Simulation summary

We ran PBEsol on In₂GaN₃ (space group P3m1, #156) and found that its cell volume per atom is 14.1 Å3/atom.